DFT results

Calculations on BiBa4AsO [I4mm] with HSE06 + SOC yield an equilibrium electron-hole pair density of the undoped crystal at room temperature of 6e+12 cm⁻³.